DFT results

LaPtBiO6 (P312) by MACE-MPA-0 (machine-learned potential) => average volume per atom 15.0 Å3/atom
HfZrAuAg (P4mm) by DFT (r2SCAN) => formation energy per atom -0.37 eV per atom